Calculated properties

r²SCAN predicts that Hf2Zr4Ni5Ru (I4mm) (remark: doubtful: the cell and its end members may not have kept one structure) has an energy of mixing from HfZr2Ru3 and HfZr2Ni3 in the P4/mmm structure of 13.11 meV/atom.